Calculated properties

the reaction Mo(CO)3* → Mo(CO)2* + CO* on Mo(110) | rev-vdW-DF2 | Mo-C bond length in the transition state (breaking bond): 2.82 Å | magnitude of the TS imaginary frequency with the slab atoms held fixed: 103 1/cm | net Bader charge of the adsorbate at the transition state: -2.39 e | zero-point energy correction to the forward activation energy: -0.01 eV